Compound; Symmetry; Method; N_3d(EF) of Sc in states/(eV·Sc atom); N_3d(EF) of Mn in states/(eV·Mn atom); N_4d(EF) of Pd in states/(eV·Pd atom); N_2p(EF) of C in states/(eV·C atom)
Sc2MnPdC; P4/mmm; r²SCAN; 0.49; 0.33; 0.15; 0.067